At the r2SCAN meta-GGA level, a two-dimensional (2D) nanosheet of MoSe₂ shows an electron affinity of 4.02 eV.
At the DFT-LDA level, a sheet of WMoS4 (+2% biaxial strain in its plane) shows an electron affinity of 4.51 eV.
According to DFT (PBEsol), a sheet of Sc2SbAsSe3Te3 (remark: doubtful) has an electron affinity of 4.16 eV.
At the DFT (PBE) level, a two-dimensional (2D) nanosheet of Bi₂STe₂ (remark: doubtful) shows an electron affinity of 4.72 eV.
At the HSE06@PBE level, a two-dimensional (2D) nanosheet of SnZrF₆ (-0.5% biaxial strain in its plane) shows an electron affinity of 1.32 eV.
At the rev-vdW-DF2 level, a two-dimensional (2D) nanosheet of GeSc₂Se₄ (+0.75% biaxial strain in its plane) (remark: doubtful) shows an electron affinity of 5.15 eV.
At the DFT-LDA level, a sheet of Sn4S3Se (remark: doubtful) shows an electron affinity of 3.67 eV.
According to r2SCAN+rVV10, a two-dimensional (2D) nanosheet of As₄Se₃S₃ (remark: doubtful) has an electron affinity of 3.68 eV.
At the DFT (PBEsol) level, a two-dimensional (2D) nanosheet of TaOBrI shows an electron affinity of 4.20 eV.
At the DFT (PBE) level, a two-dimensional (2D) nanosheet of BiInSe₂Te (-0.5% biaxial strain in its plane) (remark: doubtful) shows an electron affinity of 4.50 eV.
At the DFT-LDA level, a two-dimensional (2D) nanosheet of LiAlI₄ (on the lattice of LiFeI4) shows an electron affinity of 4.51 eV.
According to LAK, a sheet of HfZrSn4S12 (+1% uniaxial strain along a shortest lattice vector) has an electron affinity of 5.52 eV.
At the DFT-LDA level, a two-dimensional (2D) nanosheet of Bi₂In₂As₃Br₃ (remark: doubtful) shows an electron affinity of 5.18 eV.
At the PBE+D3(BJ) level, a two-dimensional (2D) nanosheet of In₂Ga₂SSe₃ (remark: doubtful) shows an electron affinity of 4.56 eV.
At the r2SCAN+D4 level, a two-dimensional (2D) nanosheet of HAlO₂ (+2.4% uniaxial strain in its plane, at right angles to a shortest lattice vector, other dimensions held) shows an electron affinity of 0.98 eV.
According to r2SCAN+rVV10, a sheet of CdTeMoO6 has an electron affinity of 4.71 eV.
According to DFT (PBE), a two-dimensional (2D) nanosheet of W₂MoS₆ (+2.4% uniaxial strain along a shortest lattice vector) has an electron affinity of 4.06 eV.
At the rev-vdW-DF2 level, a two-dimensional (2D) nanosheet of WS₂ shows an electron affinity of 3.99 eV.
According to DFT (PBE), a two-dimensional (2D) nanosheet of Al₆Se₅S has an electron affinity of 3.86 eV.
At the DFT (PBE) level, a two-dimensional (2D) nanosheet of Hf₄ZrS₁₀ (+3% uniaxial strain in its plane, at right angles to a shortest lattice vector) shows an electron affinity of 5.21 eV.
At the RPBE level, a two-dimensional (2D) nanosheet of Hf₂S₃Se (+0.75% uniaxial strain in its plane, at right angles to a shortest lattice vector) shows an electron affinity of 4.96 eV.
According to r2SCAN meta-GGA, a two-dimensional (2D) nanosheet of MoSSe has an electron affinity of 4.21 eV.
At the DFT-LDA level, a two-dimensional (2D) nanosheet of InS (on the lattice of InSe) shows an electron affinity of 5.48 eV.
At the PBE+SOC level, a two-dimensional (2D) nanosheet of GeS shows an electron affinity of 3.37 eV.
At the DFT (PBE) level, a two-dimensional (2D) nanosheet of BiInSb₄Te₉ (+1.6% biaxial strain in its plane) (remark: doubtful) shows an electron affinity of 4.35 eV.
According to HSEsol, a two-dimensional (2D) nanosheet of HfSeTe has an electron affinity of 4.71 eV.
According to r2SCAN meta-GGA, a two-dimensional (2D) nanosheet of Mo₂S₃Te (-3% biaxial strain in its plane) has an electron affinity of 3.89 eV.
According to HSE06@PBE, a two-dimensional (2D) nanosheet of As₂S₃ (-1% uniaxial strain in its plane, at right angles to a shortest lattice vector) has an electron affinity of 3.45 eV.
At the HSE03 level, a two-dimensional (2D) nanosheet of Mo₂Se₃S (remark: doubtful) shows an electron affinity of 4.14 eV.
According to DFT (PBE), a two-dimensional (2D) nanosheet of HfSSe has an electron affinity of 4.99 eV.
According to r2SCAN meta-GGA, a two-dimensional (2D) nanosheet of CoCl₂ (+1.5% uniaxial strain along a shortest lattice vector) has an electron affinity of 5.41 eV.
According to DFT (PBE), a two-dimensional (2D) nanosheet of GeSb₂Te₄ (+0.75% biaxial strain in its plane) (remark: doubtful) has an electron affinity of 4.36 eV.